SnSiO4 in C2, -0.75% uniaxial strain along [010] by vdW-DF-C09 -> calculated lowest direct bandgap 2.982 eV